- Li<sub>3</sub>H<sub>3</sub>I<sub>2</sub>ClBr<sub>3</sub> (No. 8), +1% biaxial strain in the (001) plane: PBEsol volume per atom 24.8 Å³ per atom
- LiGaSTe (No. 24): HSE06 calculated band gap E<sub>g</sub> 3.00 eV
- AuAgIn<sub>4</sub> (No. 123): optB86b-vdW (remark: doubtful: it includes the strain energy of another functional's geometry) formation energy from the elements -0.10 eV atom⁻¹
- La<sub>3</sub>GaC (No. 221): r²SCAN Poisson's ratio (Voigt–Reuss–Hill average) 0.232, longitudinal sound velocity v<sub>l</sub> (polycrystalline) 4.299 km/s, polycrystalline shear wave velocity 2.538 km/s, θ<sub>D</sub> from elastic constants 276.1 K
- ordered Sn<sub>0.25</sub>Ge<sub>0.75</sub>S<sub>2</sub> (No. 5): r²SCAN hole effective mass (harmonic mean over directions) 0.726 m₀, largest normal-mode wavenumber at the simulation cell's Brillouin-zone center 412.3 cm^-1, E<sub>mix</sub> (ref. GeS<sub>2</sub> and SnS<sub>2</sub>, both I-42d) -0.297 meV/atom
- Pb3Sn3SeS5 (Cm): r2SCAN+rVV10 formation energy from the elements -0.55 eV atom⁻¹
- CaSnS<sub>2</sub> (No. 123): SCAN formation energy from the elements -1.42 eV atom⁻¹
- ScAl<sub>3</sub>O<sub>6</sub> (No. 187), on the lattice of ScGa3O6: HSE12 calculated min. direct gap 5.242 eV